First-principles data

- Cd2SSe in R3m, (11-20) surface, 6.4 Å film: DFT-PBE ionization energy 5.8 eV
- Br1 Cl1 Hf2 N2 in R3m, ultrathin sheet, 1 layer: DFT (LDA) (remark: doubtful) ionization energy 6.6 eV
- C1 Pb1 S1 Si1 in R3m, ultrathin sheet, 1 layer: DFT-r2SCAN (remark: doubtful) ionization energy 4.5 eV
- (010)-oriented Al3 Ga2 P5 surface in Cm, 7.7 Å film: DFT (LDA) ionization energy 5.8 eV
- Al1 N2 Sc1, thin (110)-oriented layer, about 8 Å thick ({100} on the underlying cubic axes), with Y for the outermost Sc: DFT-PBE ionization energy 1.8 eV
- diamond-cubic Ge in Fd-3m, (110) surface, 12.1 Å film, hydrogen-capped: BLYP ionization energy 4.2 eV
- B1 N1 in P-6m2, ultrathin sheet, 1 layer: PBE0@PBE ionization energy 7.0 eV
- diamond cubic Si in Fd-3m, (111) surface, 6.3 Å film, hydrogen-capped: DFT-HSE06 ionization energy 5.3 eV
- Hf2 S3 Se3 Sn1, Te-on-Se substitution (site 3 of 3) in a sheet, 1 in 9: DFT-PBE ionization energy 5.8 eV
- (001)-oriented Ga2 Ge2 O7 surface in C2/c, 4.6 Å film: DFT (LDA) ionization energy 7.1 eV
- rock-salt NaCl in Fm-3m, (001) surface, 11.2 Å film: PBE0@PBE ionization energy 8.1 eV; vs measured: NaCl (Fm-3m): ionisation energy = 9 eV
- TiCrCl6 in R3, sheet, 1 layer: rev-vdW-DF2 ionization energy 5.4 eV
- (010)-oriented m-HfO2 surface, 7.7 Å film: HSE06@PBE ionization energy 4.9 eV
- α-MoTe2, ultrathin sheet, 3 layers: rev-vdW-DF2 ionization energy 5.0 eV; vs measured: MoTe2 (P63/mmc): ionisation energy = 4.9 eV ((0001) face, photoemission)
- Bi1 Sb1 Se1 Te2 in R3m, ultrathin sheet, 2 layers: DFT-HSE06 (remark: doubtful) ionization energy 5.2 eV
- (100)-oriented Ga1 In4 Sb5 surface in I-4m2, 4.6 Å film: DFT-PBE ionization energy 4.8 eV